DFT-PBE run on Bi3AlO6 [R3], +3% biaxial strain in the (0001) plane, other dimensions held finished: mean NN distance = 2.086 Å, smallest first-neighbour distance of oxygen = 1.956 Å, first-shell O bond distance (max.) = 2.065 Å
DFT-PBE run on NiAl [Pmmn] finished: formation energy from the elements = -0.5 eV per atom; vs lab value: NiAl (cubic, Pm-3m): formation enthalpy -118.4 kJ/mol (298 K)